Q: What does optB88-vdW give for trigonal HfSnS3Se in P3m1 (-1.2% uniaxial strain along [1-100])?
A: The hole effective mass m_h* harmonically averaged over directions is 0.310 m_e.

Q: What does PBE give for a 2D sheet of MgH2O2?
A: The mean 2D Young's modulus is 66.54 N/m.

Q: What does PBE+D3(BJ) give for monoclinic LiAg3Cl4 in C2/m (-1.5% biaxial strain in the (001) plane) (remark: doubtful: the differences between the cells may be largely numerical noise or rounding)?
A: The effective mass of electrons is 0.31 m_e.

Task: estimate the PBEsol result for tetragonal KLaSn2O6 in P4/mmm (+3% uniaxial strain along [001], other dimensions held).
Answer: calculated band gap 1.11 eV

Q: What does PBE+D3(BJ) give for monoclinic H4MgZnO4 in C2/m (+0.75% uniaxial strain along [010])?
A: The calculated minimum vertical band gap is 3.369 eV.

Q: What does r2SCAN give for Na2BiSbO6 in R3 (+1% biaxial strain in the (0001) plane) (remark: doubtful)?
A: The hole effective mass m_h* harmonically averaged over directions is 5.523 m_e.

Q: What does PBE give for orthorhombic NbTi3Si8 in Pmm2 (-1% uniaxial strain along [100]) (remark: doubtful: the average over energy may be far from the value at the Fermi level itself, and can even change the other way)?
A: The N(E) within ~0.4 eV of E_F is 0.325 states/eV per atom.

Q: What does LDA give for cubic La2RuCoO6 in Fm-3m?
A: The N(E) within ~0.2 eV of E_F is 0.541 states/eV per atom, the DOS spin polarization near E_F is -51.93 % and the maximum site-projected spin moment is 1.476 Bohr magnetons.

Task: estimate the PBE result for CuAu-ordered Ga0.5Al0.5N (+2% biaxial strain in the (001) plane).
Answer: mean atomic volume 11.4 Å3/atom

Task: estimate the SevenNet-0 (machine-learned potential) result for trigonal Zr2NbO6 in P-3m1.
Answer: mean atomic volume 11.1 Å3/atom

Task: estimate the PBEsol result for Co2Ag3Al in P2/m.
Answer: N(E) within ~0.2 eV of E_F 1.042 states/eV per atom, DOS spin polarization near E_F -62.98 % and maximum site-projected spin moment 1.033 Bohr magnetons

Task: estimate the PW91 result for a 2D sheet of ordered Sn0.5Ge0.5Se (+4.8% biaxial strain in its plane).
Answer: effective mass of electrons 0.29 m_e

Q: What does PBEsol give for MgCdAlGa3Se8 in R3m?
A: The effective mass of electrons is 0.08 m_e.

Task: estimate the PBE result for tetragonal ZnGeO2 in P4mm (on the lattice of SnGeO2) (remark: doubtful).
Answer: hole effective mass m_h* harmonically averaged over directions 1.050 m_e

Q: What does PET-OMat-S (machine-learned potential) give for trigonal In2AlP3 in P3m1?
A: The mean atomic volume is 24.5 Å3/atom.

Task: estimate the LDA result for rocksalt TiN (+2% biaxial strain in the (001) plane).
Answer: lowest optical phonon frequency at Γ (imaginary shown as negative) 490.3 cm⁻¹